Calculated properties

At the HSE12 level, calcium dihydride (space group P4₂/mnm, no. 136) (remark: doubtful: it includes the strain energy of another functional's geometry) shows an energy relative to the Pnma phase of 109.1 meV atom⁻¹.

At the r2SCAN meta-GGA level, LaHfCu₂ (space group P4/mmm, no. 123) shows a softest optical mode frequency at q = 0 (negative if unstable) of 62.85 1/cm.